First-principles data

At the DFT (r2SCAN) level, Sc12Fe6Bi in Im-3 shows a formation energy of -0.1 eV/atom.
According to DFT (r2SCAN), Ti5Pt3O in P63/mcm has a formation energy of -1.4 eV/atom.
Experimentally, NiS (millerite, R3m) has a formation enthalpy of -82 kJ/mol (298.15 K). At the DFT (r2SCAN) level, NiS in P63/m shows a formation energy of -0.4 eV/atom.
At the DFT (r2SCAN) level, TlLa(SeO3)2 in C2/c shows a formation energy of -1.7 eV/atom.